Computed values

rhombohedral InAl₄As₄Bi [R3m, rhombohedral] by PET-MAD-S 1.6+D3(BJ) (machine-learned potential) => formation energy -0.4 eV per atom
tetragonal VGeBi [I4mm, tetragonal] by RPA@r2SCAN => formation energy 0.1 eV per atom
tetragonal AgInSn [P4₂/mmc, tetragonal] by optB86b-vdW => formation energy 0.0 eV per atom
monoclinic AlPO₄ [P2₁, monoclinic] by r2SCAN meta-GGA => formation energy -2.9 eV per atom; vs experimental value: AlPO4 (phase not stated): formation enthalpy -2.994 eV/atom (298 K)
monoclinic W₃SiGe₅ [C2, monoclinic] by r2SCAN meta-GGA => formation energy 0.2 eV per atom
HfSe2 [Fddd] by DFT-LDA (remark: doubtful: it includes the strain energy of another functional's geometry) => formation energy -1.3 eV per atom
monoclinic In₃GaAlP₅ [Cm, monoclinic] by r2SCAN meta-GGA => formation energy -0.5 eV per atom
monoclinic Cd₂Si₂P₃As [C2, monoclinic] by r2SCAN meta-GGA => formation energy -0.3 eV per atom
PtCdAg2 [P4mm] by r2SCAN meta-GGA => formation energy -0.1 eV per atom
monoclinic TiMoGe₄ [C2/m, monoclinic] by HSE06 hybrid DFT => formation energy -0.2 eV per atom
ZrW2C [P63/mmc] by HSE06 hybrid DFT => formation energy 0.1 eV per atom
tetragonal FrNaCuPo₂ [I4̄m2, tetragonal] by DFT (PBEsol) => formation energy -0.3 eV per atom